DFT results

| crystal | symmetry | system | method | remark | Fermi contact hyperfine parameter a of ¹¹⁵In [MHz] | ¹¹⁵In anisotropic HF coupling A_aniso (A∥ = A_iso + 2A_aniso) [MHz] |
|---|---|---|---|---|---|---|
| bixbyite In2O3 | Ia-3 | Mg on In's site next to Si on In's site, charge +1, spin 1/2, on the In site with 6 O at a mean 2.18 Å and the In site with 6 O at a mean 2.19 Å, about C1 symmetry, nucleus: In with 6 O at 2.13 to 2.23 Å, 4.76 Å from the atom with the most spin | hybrid DFT (HSE06) | a lower, rearranged state exists; the isotropic part lacks core polarization | -14.9 | 1.21 |